Computed values

When the reaction Ru(Me-amd)2(CO)2* + O* → Ru(CH3NC(CH3)NCH2)(Me-amd)(CO)2* + OH* on Ru(10-15) (Me-amd: N,N'-dimethylacetamidinate) is calculated with optB88-vdW//rev-vdW-DF2 (remark: this method puts whole depositions too far uphill), the reaction energy (each species adsorbed separately) is 0.13 eV.
We ran rev-vdW-DF2 on r2SCAN+rVV10 geometries on the reaction Hf-O + HF → Hf-F + H-O of one molecule with one Hf-O bond in Hf2Si2O5N2 with an amorphous structure (at one 1.96 Å bond picked for a low product, with the attacked Hf bonded to 6 O, and the leaving O to 2 Hf at an angle of 147° to the bond) (remark: the same calculation in r2SCAN+rVV10 missed its lab check on reaction energies; a learned potential made the glass; other bonds change too; the search is unsure in glasses with a metal; the molecule splits at another bond first; the attacked bond doesn't fully break) and found that its reaction energy (from the free gas and the empty glass, negative if favourable) is -2.45 eV.